{"formula": "reaction Mo(CH3NCH2)(N(CH3)2)3* → Mo(N(CH3)2)3* + CH3NCH2* on Mo/N-terminated β-Mo2N(001)", "xc": "optB88-vdW//rev-vdW-DF2", "remark": "this method puts whole depositions too far uphill", "ΔE_rxn (species adsorbed separately) [eV]": -1.59}
{"formula": "amorphous SiO2 containing one OH for every six silicon atoms (simulated as Si36O75H6)", "case": "reaction Si-O + H2O → Si-OH + H-O of one molecule with one Si-O bond, one scissile bond of 1.64 Å selected for a low-lying transition state, with 4 O around the target Si and 2 Si around the leaving O, whose other bond is at 120° to it", "xc": "rev-vdW-DF2 on r2SCAN+rVV10 geometries", "remark": "the same calculation in r2SCAN+rVV10 missed its lab check on reaction energies; the glass is a bond-switching model", "ΔE_rxn (vs. free molecule + empty glass, negative = favourable) [eV]": -0.37}
{"formula": "clean Ru(0001) surface", "case": "reaction PhSH → SPh* + H* (by S-H scission; PhSH = benzenethiol), 1.01 nm² of surface per supercell", "xc": "optB88-vdW//r2SCAN+rVV10", "remark": "not checked against measurements", "reaction energy before product desorption, relative to the separated reactants, with the surface annealed [eV]": -4.16}
{"formula": "surface reaction Pt(CH3)2_ads → Pt(CH2)(CH3)_ads + H_ads on single-crystal Pt(111)", "xc": "optB88-vdW//rev-vdW-DF2", "remark": "this method puts whole depositions too far uphill", "ΔE_rxn (species adsorbed separately) [eV]": -0.20}
{"formula": "reaction Co(tmeda)Cl* → CoCl* + tmeda* on Co/Si-terminated CoSi(100) precovered with 15.4 Si per nm²", "case": "1.56 nm² cell, tmeda: tetramethylethylenediamine", "xc": "optB88-vdW//rev-vdW-DF2", "remark": "this method puts whole depositions too far uphill; the surface itself rearranges; an adsorbed state may be short-lived; the layer rearranges into a higher form than its reference, and a lower one may exist; the layer is metastable", "ΔE_rxn (species adsorbed separately) [eV]": -0.06}
{"formula": "the reaction NH2* → NH* + H* on Rh(111) precovered with 7.9 NH per nm²", "case": "1.01 nm² cell", "xc": "RPBE//rev-vdW-DF2", "remark": "not checked against measurements; the layer rearranges into a higher form than its reference, and a lower one may exist", "ΔE_rxn (species adsorbed separately) [eV]": 0.80}
{"formula": "methylated amorphous SiO2 with 2.8 × 10¹⁴ Si-CH3/cm² and 1.4 × 10¹⁴ OH/cm² (SiOCH model)", "case": "reaction O-H* + SiH3(NSi2H6) → O-SiH3* + disilazane, 1.45 nm² of surface per supercell", "xc": "ωB97M-V//r2SCAN+rVV10 with a CCSD(T) cluster correction", "remark": "not checked against measurements; one patch of a glass that a learned potential made; the slab may have a lower form", "energy of the adsorbed products relative to the separated reactants [eV]": -1.02, "overall reaction energy, separated reactants to separated products [eV]": -0.61, "desorption energy of the gaseous by-product [eV]": 0.41}
{"formula": "the reaction MoBr3* → MoBr2* + Br* on Mo(111)", "xc": "optB88-vdW//rev-vdW-DF2", "remark": "this method puts whole depositions too far uphill", "ΔE_rxn (species adsorbed separately) [eV]": -0.24}
{"formula": "the reaction Al(Me-amd)(CH3)2* → Al(CH3)2* + Me-amd* on Al/Sc-terminated Al3Sc(111)", "case": "Me-amd: N,N'-dimethylacetamidinate", "xc": "RPBE//rev-vdW-DF2", "remark": "this method puts whole depositions too far uphill", "ΔE_rxn (species adsorbed separately) [eV]": -0.03}
{"formula": "biaxially strained H-covered Si(001)-(2×1), ε = +1.5%", "case": "reaction Ge (second layer) + Si (top layer) → Ge (top layer) + Si (second layer) (direct exchange between the top two layers; the two bonded atoms swap places directly, with no adatom or vacancy to help), slab model with a 2.44 nm² lateral cell", "xc": "rev-vdW-DF2//r2SCAN+rVV10", "remark": "not checked against measurements; a bare dimer is flat rather than buckled in some state; on this stretched face a flat dimer may be lower", "energy change of the reaction [eV]": 0.11}
{"formula": "La2O3(0001) (hexagonal, hydroxylated, 10.0 OH/nm²)", "case": "reaction OH* + BuSH → SBu* + H2O (BuSH = butanethiol), 1.20 nm² of surface per supercell", "xc": "optB88-vdW//r2SCAN+rVV10", "remark": "not checked against measurements; the slab has a lower form; the surface has many forms, and lower ones may exist", "energy of the adsorbed products relative to the separated reactants [eV]": -1.06, "overall reaction energy, separated reactants to separated products [eV]": -0.27, "desorption energy of the gaseous by-product [eV]": 0.79}
{"formula": "amorphous As2Se3", "case": "reaction As-Se + H2O → As-OH + H-Se of one molecule with one As-Se bond, at one 2.52 Å bond picked for a low transition state, with the attacked As bonded to 3 Se, and the leaving Se to 2 As at an angle of 87° to the bond", "xc": "rev-vdW-DF2 on r2SCAN+rVV10 geometries", "remark": "the same calculation in r2SCAN+rVV10 missed its lab check on reaction energies; a learned potential made the glass; includes a lasting rearrangement of the glass", "ΔE_rxn (vs. free molecule + empty glass, negative = favourable) [eV]": 0.31}
{"formula": "*NbCl3 → *NbCl2 + *Cl on NbSi2(10-12) (Si-terminated)", "xc": "optB88-vdW//rev-vdW-DF2", "remark": "this method puts whole depositions too far uphill; the surface itself rearranges", "ΔE_rxn (species adsorbed separately) [eV]": -0.05}
{"formula": "the reaction SiH3I* → SiH2I* + H* on Si-terminated Mo3Si(110)", "xc": "optB88-vdW//rev-vdW-DF2", "remark": "not checked against measurements", "ΔE_rxn (species adsorbed separately) [eV]": 0.22}
{"formula": "hydroxylated m-HfO2(-111) (2.3 terminal OH nm⁻², 2.3 bridging OH nm⁻²)", "case": "reaction O-Hf(C5H5)(NMe2)2* + OH → O-Hf(C5H5)(NMe2)(OH)* + NMe2 (ligand's substitution by a radical; following O-H* + HfCp(NMe2)3 → O-Hf(C5H5)(NMe2)2* + HNMe2; the grafted Hf is bonded to two O of the surface), slab model with a 1.31 nm² lateral cell", "xc": "rev-vdW-DF2//r2SCAN+rVV10", "remark": "not checked against measurements", "reaction energy ΔE, separated reactants → separated products [eV]": -2.27}
{"formula": "clean W(110) surface", "case": "reaction MoOCl4 → MoOCl3* + Cl* at a full inhibitor layer of bis(dimethylamino)dimethylsilane (bound by SiMe2(NMe2)2 → SiC4H12N* + C2H6N*; 1.3 per nm²), less one molecule per cell,, 1.48 nm² of surface per supercell", "xc": "optB88-vdW//r2SCAN+rVV10", "remark": "not checked against measurements", "energy of the adsorbed products relative to the separated reactants [eV]": -6.51}
{"formula": "the reaction Al(N(CH3)2)Cl* → AlCl* + N(CH3)2* on Al/Ni-terminated NiAl(110)", "xc": "r2SCAN+rVV10//rev-vdW-DF2", "remark": "this method puts whole depositions too far uphill", "ΔE_rxn (species adsorbed separately) [eV]": 0.95}
{"formula": "germanium (100) surface in the 2×1 reconstruction with one bromine atom at each end of every dimer", "case": "etch step (*Ge)2GeBr2 + HBr(g) → (*Ge)GeBr3 + *GeH (HBr breaking the Ge-Ge back bond; once the site has reacted with 1 Br2), simulation box with 1.28 nm² in-plane area", "xc": "RPBE//r2SCAN+rVV10", "remark": "not checked against measurements; includes the strain of a crowded layer; one ligand starts as a bridge to another atom; other bonds change too", "reaction energy ΔEr (product relative to isolated reactants) [eV]": 2.17}
{"formula": "β-Si3N4(0001) surface terminated with 6.0 OH nm⁻² and 6.0 NH nm⁻²", "case": "reaction MoO2Br2 → MoO2Br2(HO)* (in which the surface's Si-O bond parts, with what it took from the surface in brackets), 1.50 nm² of surface per supercell", "xc": "rev-vdW-DF2//r2SCAN+rVV10", "remark": "not checked against measurements; the slab has a lower form", "reaction energy before product desorption, relative to the separated reactants, with the surface annealed [eV]": -0.36}
{"formula": "the reaction CNH* → NH* + C* on Cu(111)", "xc": "RPBE//rev-vdW-DF2", "remark": "not checked against measurements", "ΔE_rxn (species adsorbed separately) [eV]": 2.21}
{"formula": "dissociation step *CH3C(C)NCCHN → *CH3C(C)NC + *HCN on the (110) facet of CoAl terminated by both Al and Co", "xc": "rev-vdW-DF2", "remark": "not checked against measurements; the program warned about an electronic state", "ΔE_rxn (species adsorbed separately) [eV]": -0.44}
{"formula": "amorphous Al2O3 with 7.2 OH per nm²", "case": "reaction Mo(CO)6 → Mo(CO)5* + CO at a full inhibitor layer of ethanol (bound by EtOH + OH* → C2H5O* + H2O; 5.4 per nm²), less one molecule per cell,, 1.11 nm² cell", "xc": "rev-vdW-DF2//r2SCAN+rVV10", "remark": "not checked against measurements; one patch of a glass that a learned potential made; the separated products may be too high; the slab has a lower form", "overall reaction energy, separated reactants to separated products [eV]": 2.27}
{"formula": "amorphous phase of HfAl2O5", "case": "reaction Al-O + NH3 → Al-NH2 + H-O of one molecule with one Al-O bond, at one typical 1.79 Å bond of the attacked AlO4 unit, leaving O shared by 1 Al and 2 Hf, its other bonds at 120° and 128° to this one", "xc": "r2SCAN on r2SCAN+rVV10 geometries", "remark": "the same calculation in r2SCAN+rVV10 missed its lab check on reaction energies; a learned potential made the glass; other bonds change too; the search is unsure in glasses with a metal; the attacked bond doesn't fully break", "ΔE_rxn (vs. free molecule + empty glass, negative = favourable) [eV]": 1.83}
{"formula": "amorphous WO3 with 4.1 OH per nm² (a model of tungsten's native oxide)", "case": "reaction pyridine → C5H4N* + H* (by C-H scission), 1.46 nm² cell", "xc": "HSE06-D3(BJ)//r2SCAN+rVV10", "remark": "not checked against measurements; one patch of a glass that a learned potential made", "energy of the adsorbed products relative to the separated reactants [eV]": 0.41}
{"formula": "slab of Si(110) whose top-layer atoms are each capped with one H", "case": "etch step (*Si)SiF3 + HF(g) + HF(g) → *SiH + HF(g) + SiF4(g) (HF breaking the last Si-Si back bond, with a second HF as the proton's relay; once the site has reacted with 2 HF), simulation box with 1.25 nm² in-plane area", "xc": "rev-vdW-DF2//r2SCAN+rVV10", "remark": "not checked against measurements; may include the relief of strain in an etched pit", "overall reaction energy (isolated reactants to isolated products) [eV]": -2.44, "adsorbed product complex energy with respect to the isolated reactants [eV]": -2.84, "total desorption energy of the two gaseous products [eV]": 0.40}
{"formula": "silicon-rich hydrogenated amorphous silicon nitride (SiN:H) with 13% H (modelled as Si52N56H16)", "case": "reaction Si-N + NH3 → Si-NH2 + H-N of one molecule with one Si-N bond, mean over 3 typical bonds", "xc": "PBE0-D3(BJ) on r2SCAN+rVV10 geometries", "remark": "the same calculation in r2SCAN+rVV10 missed its lab check on reaction energies; the glass is a bond-switching model; many such bonds gave no path; at some sites the attacked bond doesn't fully break; at some sites it includes a lasting rearrangement of the glass", "ΔE_rxn (vs. free molecule + empty glass, negative = favourable) [eV]": 1.43}
{"formula": "*CH3CH(CH3)NCCH3 → *CH3C(CH3)NCCH3 + *H on CoSi2(111) (Si-terminated)", "xc": "r2SCAN+rVV10//rev-vdW-DF2", "remark": "not checked against measurements", "ΔE_rxn (species adsorbed separately) [eV]": 0.62}
{"formula": "AlN(0001), with NH2 on three in four of the top Al atoms and NH3 on the rest", "case": "reaction N-H* + Ru(EtCp)2 → N-Ru(EtCp)* + EtCpH (Ru(EtCp)2 = bis(ethylcyclopentadienyl)ruthenium), 1.00 nm² cell", "xc": "r2SCAN+rVV10", "remark": "not checked against measurements; the polar slab has an unscreened field", "overall reaction energy, separated reactants to separated products [eV]": 1.00}
{"formula": "reaction Sc(acac)2* → Sc(acac)* + acac* on Sc/Si-terminated ScSi(010) (axes c < a < b)", "case": "acac: acetylacetonate", "xc": "rev-vdW-DF2", "remark": "this method puts whole depositions too far uphill; the program warned about an electronic state", "ΔE_rxn (species adsorbed separately) [eV]": 1.85}
{"formula": "reaction Si(CH3)(N(C(CH3)(NCH3))(CH3))* → Me-amd* + SiCH3* on Ir(111)", "case": "Me-amd: N,N'-dimethylacetamidinate", "xc": "r2SCAN+rVV10//rev-vdW-DF2", "remark": "not checked against measurements", "ΔE_rxn (species adsorbed separately) [eV]": -0.43}
{"formula": "amorphous MoO3 with 4.1 × 10¹⁴ OH/cm² (model of Mo native oxide)", "case": "reaction butanal → C4H7O* + H* (by C-H scission), 1.46 nm² of surface per supercell", "xc": "rev-vdW-DF2//r2SCAN+rVV10", "remark": "not checked against measurements; one patch of a glass that a learned potential made", "energy of the adsorbed products relative to the separated reactants [eV]": -0.32}
{"formula": "bond scission in SiH2* yielding SiH* + H* on hexagonal MoSi2(10-11) terminated by Si atoms", "xc": "r2SCAN+rVV10//rev-vdW-DF2", "remark": "not checked against measurements", "ΔE_rxn (species adsorbed separately) [eV]": -0.62}